clean Mo(110), reaction MoCl5 → MoCl4* + Cl* at a full inhibitor layer of 2,2,6,6-tetramethyl-3,5-heptanedione (enol) (bound by Hthd → C11H19O2* + ½ H2; 1.3 per nm²), 1.54 nm² surface unit cell, gas-phase pressure of 10 Pa by transition-state theory on r2SCAN+rVV10 (remark: not checked against measurements; an upper limit; with estimated vibrations) => log10 of the reaction probability at 400 °C 0.0